Calculations on Ca4N2BrI [R-3m, no. 166] with PBEsol yield a formation energy of -1.4 eV per atom.
Calculations on Ga2Al3P3As2 [Imm2] with mBEEF yield a formation energy of -0.6 eV per atom.